Compound & Space group & System & Theory & Remark & Substitution energy E_sub [eV] \\
\hline
Hf6In2S & Fm-3m & substitutional zinc on the indium site, on 1 of 8 sublattice sites & vdW-DF2 & - & 0.40 \\
Ti4RuAlN2 & P-6m2 & substitutional antimony on the ruthenium site, on 1 of 4 sublattice sites & PBEsol & doubtful & -0.48 \\
γ-TiCu & - & substitutional tantalum on the titanium site, on 1 of 16 sublattice sites & PET-OMat-S (machine-learned potential) & - & 0.38 \\
Co4InSe8 & I-4m2 & P substituting for Se (3-fold site), 1 in 16 & PBEsol & - & 0.29 \\
AgAlO2 & P63/mmc & substitutional gold on the aluminum site, on 1 of 8 sublattice sites & PBEsol & - & 9.57 \\
hexagonal YInO3 & P63cm & substitutional palladium on the indium site, on 1 of 6 sublattice sites & r2SCAN & - & 4.30 \\
4Hc-TaSe2 & P63mc & Sn substituting for Ta (site 1 of 2), 1 in 12 & r2SCAN+D3(BJ) & - & 3.50 \\
Mg5ZnO6 & R32 & substitutional boron on the zinc site, on 1 of 4 sublattice sites & r2SCAN & - & 2.06 \\
SrGa4O7 & C2/c & substitutional tin on the gallium site (site 1 of 2), on 1 of 8 sublattice sites & PBEsol+D3(BJ) & doubtful: it includes the strain energy of another functional's geometry & 2.24 \\
TiSiC2 & P3m1 & substitutional gallium on the silicon site, on 1 of 9 sublattice sites & PBEsol & doubtful: it relaxed to a cell whose proportions differ from the given one's by over 8% & 2.08 \\
Hf2S & P63/mmc & substitutional strontium on the hafnium site, on 1 of 16 sublattice sites & rSCAN & doubtful: it includes the strain energy of another functional's geometry & 2.05 \\
Sr2HfTiO6 & C2/m & substitutional scandium on the titanium site, on 1 of 4 sublattice sites & SG4 & doubtful: it includes the strain energy of another functional's geometry & 1.98 \\
rutile VO2 & P42/mnm & Lu substituting for V, 1 in 8 & LAK & doubtful: it includes the strain energy of another functional's geometry & -1.68 \\
Nb2Ge & I4/mcm & Zr substituting for Nb, 1 in 16 & PBEsol & - & -0.54 \\
ScPdGa4 & P21/m & substitutional cadmium on the gallium site (10-fold site), on 1 of 16 sublattice sites & r2SCAN & - & 0.47 \\
PdCu6Zn & P-6m2 & substitutional cadmium on the palladium site, on 1 of 6 sublattice sites & r2SCAN+rVV10 & doubtful: it includes the strain energy of another functional's geometry & 0.69 \\